First-principles data

According to r2SCAN, MnIr8 in #139 has a modulus of elasticity in shear of 211 GPa and an E of 522 GPa. According to r2SCAN, Au2RhIn in #123 has a modulus of elasticity in shear of 54 GPa and an E of 144.7 GPa. According to r2SCAN, La2Mn2O3S2 in #139 has a modulus of elasticity in shear of 47 GPa and an E of 119 GPa. At the r2SCAN level, YScSi2O7 in #5 shows a modulus of elasticity in shear of 68 GPa and an E of 178 GPa.